DFT results

- Fe2CoPd (space group P4/mmm, no. 123): vdW-DF-cx total magnetic moment per atom 1.92 Bohr magnetons per atom
- ordered LiTa0.5Nb0.5O3 (space group R-3, no. 148): MS2 electron band mass 0.61 m_e
- zirconium chloride (ZrCl4) (space group P2/c, no. 13): PBE+D3(BJ) (remark: doubtful) electron band mass 3.17 m_e
- FePd6In (space group P4/mmm), on the lattice of FePd6Au: GGA-PBE total magnetic moment per atom 0.55 Bohr magnetons per atom
- Ti5RuAlC3 (space group R3m): MACE-MPA-0 (machine-learned potential) volume per atom 12.7 Å³ per atom
- SiHfCN (space group Cm): r²SCAN (remark: doubtful) density of electronic states g(E) within roughly 0.2 eV on either side of the Fermi level 0.105 states/eV per atom
- ordered Hf0.6Zr0.4N (space group C2/m, no. 12), uniaxial [001] strain of -0.8%: GGA-PBE volume per atom 11.8 Å³ per atom
- YIn2BN4 (space group I4/mmm, no. 139): MACE-MPA-0 (machine-learned potential) (remark: without LO-TO splitting) highest optical phonon frequency at Γ 1028 cm^-1